crystal	symmetry	method	a-axis hole effective mass [m_0]
LiFe2P3O10	P21/m	r2SCAN+U	23